Calculated properties

[ωB97M-V//r2SCAN+rVV10] OCH₃ adsorbed on the hydroxylated (0001) surface of α-Al₂O₃, with 15.3 bridging OH groups per nm², molecular adsorption, coverage 0.73 nm⁻² (remark: not checked against measurements): adsorption energy (negative if bound) = -0.38 eV
[rev-vdW-DF2//r2SCAN+rVV10] BiPh3 adsorbed on α-cristobalite SiO2(101) with 4.9 single silanols per nm², molecular adsorption, coverage 0.61 nm⁻² (remark: the same calculation in r2SCAN+rVV10 missed its lab check): adsorption energy (negative if bound) = -0.92 eV
[rev-vdW-DF2//r2SCAN+rVV10] TaF5 adsorbed on Si(111), with one H on each top Si atom, coverage 0.87 per nm², intact (remark: not checked against measurements; counts from the monomer, though the vapour can be largely dimers): adsorption energy (negative if bound) = -0.40 eV
[rev-vdW-DF2] Ru(chd)(CO)3 adsorbed on Ru(0001) precovered with 7.5 H per nm², 1.59 nm² cell, chd: 1,3-cyclohexadiene (remark: this method missed its lab check on clean surfaces): adsorption energy (negative if bound) = -3.52 eV, change in adsorption energy from the clean surface (positive if weaker) = 0.22 eV